[DFT-r2SCAN] Cu5P [C2/m, No. 12]: reflectance (λ = 450 nm) = 58 %, reflectance (λ = 550 nm) = 65 %, reflectance (λ = 633 nm) = 68 %, reflectance (λ = 650 nm) = 68 %
[DFT-r2SCAN] ZnRu5Y2B2 [P4/mbm, No. 127]: reflectance (λ = 450 nm) = 41 %, reflectance (λ = 550 nm) = 48 %, reflectance (λ = 633 nm) = 58 %, reflectance (λ = 650 nm) = 59 %
[DFT-r2SCAN] Rh2Ge [Fm-3m, No. 225]: reflectance (λ = 450 nm) = 43 %, reflectance (λ = 550 nm) = 46 %, reflectance (λ = 633 nm) = 62 %, reflectance (λ = 650 nm) = 63 %
[DFT-r2SCAN] Pd6TiSb [P4/mmm, No. 123]: reflectance (λ = 450 nm) = 65 %, reflectance (λ = 550 nm) = 62 %, reflectance (λ = 633 nm) = 65 %, reflectance (λ = 650 nm) = 65 %
[DFT-r2SCAN] CaSrSbF2 [I4mm, No. 107]: reflectance (λ = 450 nm) = 7 %, reflectance (λ = 550 nm) = 62 %, reflectance (λ = 633 nm) = 66 %, reflectance (λ = 650 nm) = 66 %
[DFT-r2SCAN] GaMg3Ba4 [P4/mmm, No. 123]: reflectance (λ = 450 nm) = 55 %, reflectance (λ = 550 nm) = 57 %, reflectance (λ = 633 nm) = 52 %, reflectance (λ = 650 nm) = 51 %
[DFT-r2SCAN] GaRh5Ca2B2 [P4/mbm, No. 127]: reflectance (λ = 450 nm) = 39 %, reflectance (λ = 550 nm) = 48 %, reflectance (λ = 633 nm) = 47 %, reflectance (λ = 650 nm) = 47 %
[DFT-r2SCAN] Rh3TmB2 [P6/mmm, No. 191]: reflectance (λ = 450 nm) = 48 %, reflectance (λ = 550 nm) = 54 %, reflectance (λ = 633 nm) = 58 %, reflectance (λ = 650 nm) = 59 %
[DFT-r2SCAN] L21 MnFe2Si: reflectance (λ = 450 nm) = 54 %, reflectance (λ = 550 nm) = 50 %, reflectance (λ = 633 nm) = 49 %, reflectance (λ = 650 nm) = 49 %
[DFT-r2SCAN] In5ZnSc2 [Amm2, No. 38]: reflectance (λ = 450 nm) = 58 %, reflectance (λ = 550 nm) = 66 %, reflectance (λ = 633 nm) = 67 %, reflectance (λ = 650 nm) = 68 %
[DFT-r2SCAN] Cu2AuZnAl [P21/m]: reflectance (λ = 450 nm) = 55 %, reflectance (λ = 550 nm) = 69 %, reflectance (λ = 633 nm) = 77 %, reflectance (λ = 650 nm) = 78 %
[DFT-r2SCAN] Na3CuAs3 [C2/m]: reflectance (λ = 450 nm) = 30 %, reflectance (λ = 550 nm) = 28 %, reflectance (λ = 633 nm) = 33 %, reflectance (λ = 650 nm) = 32 %
[DFT-r2SCAN] NbRh2Au [Pmmn]: reflectance (λ = 450 nm) = 59 %, reflectance (λ = 550 nm) = 57 %, reflectance (λ = 633 nm) = 58 %, reflectance (λ = 650 nm) = 58 %
[DFT-r2SCAN] Ni2VP2 [P-3m1, No. 164]: reflectance (λ = 450 nm) = 48 %, reflectance (λ = 550 nm) = 50 %, reflectance (λ = 633 nm) = 51 %, reflectance (λ = 650 nm) = 52 %
[DFT-r2SCAN] AlTa4C2 [Cmcm, No. 63]: reflectance (λ = 450 nm) = 47 %, reflectance (λ = 550 nm) = 52 %, reflectance (λ = 633 nm) = 53 %, reflectance (λ = 650 nm) = 53 %
[DFT-r2SCAN] Pt3Ca3Si [C2/m, No. 12]: reflectance (λ = 450 nm) = 44 %, reflectance (λ = 550 nm) = 47 %, reflectance (λ = 633 nm) = 51 %, reflectance (λ = 650 nm) = 52 %
[DFT-r2SCAN] Rh2ScSr [P4/mmm, No. 123]: reflectance (λ = 450 nm) = 39 %, reflectance (λ = 550 nm) = 46 %, reflectance (λ = 633 nm) = 52 %, reflectance (λ = 650 nm) = 53 %
[DFT-r2SCAN] Cu3NiSr2 [Fmmm, No. 69]: reflectance (λ = 450 nm) = 53 %, reflectance (λ = 550 nm) = 49 %, reflectance (λ = 633 nm) = 49 %, reflectance (λ = 650 nm) = 50 %
[DFT-r2SCAN] PdSr3Ba [Pm-3m, No. 221]: reflectance (λ = 450 nm) = 43 %, reflectance (λ = 550 nm) = 62 %, reflectance (λ = 633 nm) = 53 %, reflectance (λ = 650 nm) = 53 %
[DFT-r2SCAN] Pt2PdYSi2 [P-3m1, No. 164]: reflectance (λ = 450 nm) = 41 %, reflectance (λ = 550 nm) = 57 %, reflectance (λ = 633 nm) = 64 %, reflectance (λ = 650 nm) = 65 %
[DFT-r2SCAN] Rh2Ca3Sr2 [C2/m, No. 12]: reflectance (λ = 450 nm) = 50 %, reflectance (λ = 550 nm) = 49 %, reflectance (λ = 633 nm) = 52 %, reflectance (λ = 650 nm) = 52 %
[DFT-r2SCAN] Zr2PdGa8 [P4/mmm]: reflectance (λ = 450 nm) = 56 %, reflectance (λ = 550 nm) = 56 %, reflectance (λ = 633 nm) = 57 %, reflectance (λ = 650 nm) = 58 %
[DFT-r2SCAN] Y5Pd4Au [P4/mmm]: reflectance (λ = 450 nm) = 30 %, reflectance (λ = 550 nm) = 44 %, reflectance (λ = 633 nm) = 61 %, reflectance (λ = 650 nm) = 63 %
[DFT-r2SCAN] Sc3Ag4Zn4 [Immm]: reflectance (λ = 450 nm) = 47 %, reflectance (λ = 550 nm) = 55 %, reflectance (λ = 633 nm) = 63 %, reflectance (λ = 650 nm) = 65 %